amorphous-phase InGaZnO<sub>4</sub>, O atom (bonded to 3 In and 1 Ga; 3.43 Å from the defect) at interstitial H (charge -1; as a hydroxyl; nearest metals Ga at 2.2 Å, Ga at 2.5 Å, Ga at 2.7 Å, Zn at 2.8 Å and In at 3.0 Å) | DFT (r2SCAN) (remark: not checked against measurements; a learned potential made the glass; metals trap two of the electrons, and in HSE06 such forms are almost never as stable as charge +1; includes a lasting rearrangement of the glass; without the cell's charged background, about 0.2 eV higher per unit of positive charge; with the core hole its sign may differ) | initial-state O 1s binding-energy shift (relative to its element's mean in the defect-free film): 0.10 eV | initial-state O 1s binding-energy shift (relative to the same atom without the defect): -0.14 eV